a free-standing (111) film of 5 cation layers cut from polar orthorhombic (Pca21) ZrO2 (polar axis c, with 6 H2O taken up on each face per 46 Å² cell) was studied in r2SCAN+rVV10 (remark: not checked against measurements; includes the effect of the field from its faces' net charge), where its surface excess energy per unit area relative to the parent crystal and gaseous H2O at 0 K, averaged over both sides equals -0.699 J/m2 and its energy measured from the monoclinic (P21/c) bulk and a reservoir of free H2O at 0 K equals -164.8 meV per cation.
Within one-shot HSE06 on r2SCAN+rVV10 orbitals and geometries, a free-standing HfO2 slab (parent phase: polar orthorhombic Pca21, orientation: (001), cation layers: 4) (polar axis along c, clean surfaces, labeled by the as-cut polarization) (remark: not checked against measurements; the film left that phase as it relaxed, and what it became depends on the search) is found to have a surface excess energy per unit area relative to the parent crystal, averaged over both sides of 1.437 J/m2 and an energy above the bulk monoclinic (P21/c) polymorph of 659.3 meV per cation.
Within HSE06 on r2SCAN+rVV10 geometries, a free-standing Hf0.5Zr0.5O2 slab (parent phase: polar orthorhombic Pca21, orientation: (011), cation layers: 8) (polar axis c, Hf and Zr in alternate planes, with 2 × (F⁻ added on the positive face and O replaced by F on the negative face) per 37 Å² cell, faces named by its polarization as cut) (remark: not checked against measurements; the film left that phase as it relaxed, and what it became depends on the search) is found to have a surface excess energy per unit area, averaged over the top and bottom surfaces and referenced to the crystal and free HF and H2O at 0 K of 0.640 J/m2, a total energy referenced to the monoclinic (P21/c) bulk crystal and isolated HF and H2O at T = 0 K of 253.7 meV per cation and a difference in vacuum energy level, positively poled face minus negatively poled face of 0.00 eV.